Computed values

Within r2SCAN+rVV10, an individual W atom on an uncovered InP(110) substrate (remark: the adatom is metastable, as it's lower once it enters or rearranges the surface; it lies within the top layers, so is no ordinary adatom) is found to have a nearest P neighbor distance at the minimum-energy binding site of 2.29 Å, an adsorption height at the most stable site, measured from the clean surface's topmost atom of -0.51 Å, a net Bader charge at the lowest-energy adsorption site of 0.73 e and an abs(μ_spin) on the adatom (Hirshfeld, lowest site) of 1.06 Bohr magnetons.